{"formula": "Y4Hf2As5P", "sg": "Cm", "xc": "DFT-LDA", "computed band gap [eV]": 0.00}